DFT results

According to rev-vdW-DF2, COOH* → COH* + O* on Mo(110) (remark: this method missed its lab check) has an activation barrier from the adsorbed reactant of 0.31 eV.